Within LDA on r2SCAN geometries, the coherent twin boundary on (111) in ZnTe (F-43m) (a rotation twin) (remark: not checked against measurements) is found to have a fault energy of 11.4 mJ/m².
Within r2SCAN-D4/SMD//B3LYP-D4, Si-Br hydrolysis of SiH2(SiH3)-Br by H2O (halogen-etched Si cluster model, aqueous) (3 further explicit waters, in pure water, associative path) (remark: this method missed its lab check; in ωB97M-V/SMD it lies below a neighboring minimum, so is no barrier from that side) is found to have a Gibbs energy of the second transition state relative to the separated reactants (Si-Br breaks and H transfer, 25 °C) of 3.2 kJ/mol.
the loss of H⁺ from the C2H4N3⁺ cation to give neutral C2H3N3 in water (ligand, in any protonation state: 1,2,4-triazole) was studied in PBE0-D3(BJ)/SMD//B3LYP-D4 with no outer waters and a literature proton hydration energy (remark: the same calculation in ωB97M-V/SMD missed its lab check; the method's mean absolute error on like measurements is 3.8 log units), where its pKa at 25 °C equals 1.2.
the gas-phase ion-pair dissociation e⁻ + GeS2 → GeS⁺ + S⁻ + e⁻ was studied in ωB97M-V//ωB97X-D3(BJ) (remark: not checked against measurements), where its thermochemical threshold energy at 0 K equals 10.34 eV.
Within unimolecular rate theory on CCSD(T)//PBE0-D3(BJ), gaseous Al(CH3CH(CH2)CH3)2(dmap) (10 Pa in 100 Pa of N2, dmap: 1-dimethylamino-2-propoxide) (remark: the same calculation in ωB97M-V missed its lab check on main-group rates) is found to have a log10 of the total one-step unimolecular decomposition rate in s⁻¹ (100 °C) of -12.4, a log10 of the total one-step unimolecular decomposition rate in s⁻¹ (200 °C) of -7.0, a log10 of the total one-step unimolecular decomposition rate in s⁻¹ (300 °C) of -3.5, a log10 of the total one-step unimolecular decomposition rate in s⁻¹ (400 °C) of -1.0 and a temperature at which the total one-step unimolecular decomposition rate reaches 0.01 s⁻¹ of 355 °C.
WF4Cl2⁻(g) → WF3Cl2⁻(g) + F(g) was studied in ωB97M-V//ωB97X-D3(BJ) (remark: not checked against measurements), where its dissociation energy at 0 K equals 4.99 eV.
Within r2SCAN+rVV10, a T-phase (P42/nmc) Hf0.5Zr0.5O2 (110) film with 8 layers of metal ions and vacuum on both sides (indexed on a 3.6 × 3.6 × 5.2 Å cell, Hf and Zr in alternate planes, with 2 × (O replaced by 2 F) on each face per 26 Å² cell) (remark: not checked against measurements; it may have no barrier to the lower form; only metastable) is found to have an effective coordination number in cation layer 7 (counted from the face with the higher vacuum level) of 6.6 and an effective coordination number in cation layer 8 (counted from the face with the higher vacuum level) of 6.9.
the splitting of a free HfCl3(NH2) molecule into neutral HfCl2(NH2) and Cl fragments was studied in r2SCAN-D4//ωB97X-D3(BJ) (remark: not checked against measurements), where its bond dissociation energy at 0 K equals 5.27 eV.